- Si(110) surface with H termination, reaction SiCl2(g) + H* → SiHCl2* (insertion in a surface bond) at a surface Si atom, 1.25 nm² cell: r2SCAN+rVV10 (remark: not checked against measurements) transition-state energy relative to the adsorbed state 0.57 eV, apparent activation energy (TS relative to the separated reactants) 0.05 eV, reverse barrier 1.97 eV, overall energy barrier (largest rise from any state to a later one) 0.57 eV
- α-cristobalite SiO₂(101) terminated by 4.9 non-geminal single silanol groups per nm², reaction O-H* + Hf(OMe)4 → O-Hf(OMe)3* + MeOH (first ligand exchange), 1.63 nm² cell: HSE06-D3(BJ)//r2SCAN+rVV10 (remark: r2SCAN+rVV10 missed its lab check on barriers) transition-state energy relative to the adsorbed state 0.01 eV, apparent activation energy (TS relative to the separated reactants) -1.38 eV, reverse activation energy from the adsorbed products 0.59 eV, energetic span δE, max(E_j − E_i) with state j after state i, desorption included 0.78 eV